First-principles data

Crystal  Space group  Case  Method  Average DOS within approximately ±0.2 eV of the Fermi level [states/eV per atom]  Spin polarization ratio near the Fermi energy [%]  Largest on-site spin moment [Bohr magnetons]
dicobalt silicide (Co2Si)  P-62m, no. 189  on the lattice of Pd2Si  PBEsol  1.373  -80.29  1.393